Simulation summary

| compound | space group | method | result |
|---|---|---|---|
| CsBaTaSe4 | P21/m, No. 11 | r²SCAN+rVV10 | mean Bader atomic volume of cesium 39.6 Å³; mean Bader atomic volume of barium 28.0 Å³; mean Bader atomic volume of tantalum 15.8 Å³; mean Bader atomic volume of selenium 40.4 Å³ |
| C11H10O3N2S | Cm, No. 8 | r²SCAN+rVV10 | elastic stiffness constant C46 1.9 GPa |
| NbFe2Ru | F-43m, No. 216 | r2SCAN meta-GGA | elastic stiffness constant C11 301 GPa; elastic stiffness constant C12 165 GPa; elastic stiffness constant C44 95.9 GPa |
| Zr2Ni4GaSb | P-3m1, No. 164 | r2SCAN meta-GGA | per-atom electron population of the occupied Zr(4d) states 3.1; normalized first moment of the occupied Zr 4d projected density of states about E_F -2.52 eV; per-atom electron population of the occupied Ni(3d) states 8.9; normalized first moment of the occupied Ni 3d projected density of states about E_F -2.13 eV; per-atom electron population of the occupied Ga(4s) states 1.2; normalized first moment of the occupied Ga 4s projected density of states about E_F -7.23 eV |